First-principles data

MoReS2Te2 (Imm2) was studied in r2SCAN+D3(BJ)-ATM, where its DOS near E_F (about ±0.4 eV) equals 0.386 states/eV per atom.
Within HSE06@PBE, the (11-20) surface of Li2HCl (R-3m) (11.6 Å film) is found to have a calculated lowest direct band-gap energy E_dir of 4.764 eV.
Within PBE, AlGaAs2 (No. 115) is found to have a mean atomic volume of 23.8 Å^3/atom.
Within PBE+D3(BJ), a neutral S-on-Mo antisite in MoWS4 (No. 187) (24-atom cell, from the pure elements) is found to have a formation energy of 5.90 eV.
wurtzite InN (11-20) (8.8 Å film) was studied in PBE, where its ionization energy equals 5.31 eV.
Within WC, ZrPtSi2 (100) (No. 31) (4.1 Å film) is found to have a DOS near E_F (about ±0.2 eV) of 0.461 states/eV per atom.
InGaAl2N4 (010) (No. 8) (8.1 Å film) was studied in PBE, where its ionization energy equals 5.43 eV.
Within HSE06, a free-standing 2D crystal of Sb2Se2Te is found to have an ionization energy of 5.90 eV.
beta-ThCl4 (110) (17.9 Å film) was studied in HSE03, where its ionization energy equals 8.98 eV.
Within SCAN, a free-standing 2D crystal of HfSnS4 is found to have an ionization energy of 6.86 eV.
C15 TaV2 was studied in TPSS (remark: doubtful), where its DOS near E_F (about ±0.4 eV) equals 1.020 states/eV per atom.
Within r²SCAN, Sr3As4 (010) (No. 43) (13.3 Å film) is found to have an average nearest-neighbour interatomic distance of 2.770 Å, a geometric slab thickness excluding atomic radii of 11.83 Å and a shortest interatomic distance d_min of 2.469 Å.